Calculated properties

| crystal | symmetry | case | method | result |
|---|---|---|---|---|
| (010)-oriented Cd3 S2 Se1 surface | No. 43 | slab thickness = 12.5 Å | HSE12 | calculated min. direct gap 2.615 eV |
| Mo2 S6 W1 | No. 8 | - | HSE12+SOC | calculated min. direct gap 1.518 eV; harmonic average of the effective mass of holes over crystal directions 0.720 m_e |